Computed values

With DFT-HSE06, we obtain for the (010) triclinic InGa₃PSb₃ surface (P1) (d_slab = 4.3 Å) a calculated energy band gap of 1.81 eV.

With DFT-PBEsol, we obtain for In3Ga2As4Sb (Cm) (remark: without LO-TO splitting) a highest Γ-point phonon frequency of 248 cm^-1.